| compound | case | method | d_min(Zn-Mo) at the Zn solute [Å] | Bader charge of the Zn solute [e] | atomic volume of the Zn solute (Voronoi) [Å3] |
|---|---|---|---|---|---|
| zinc at the Σ11 (332)[1-10] symmetric tilt boundary of body-centered cubic Mo | most stable solute configuration, Γ = 1/0.93 atoms/nm² | r2SCAN | 2.54 | -0.39 | 15.5 |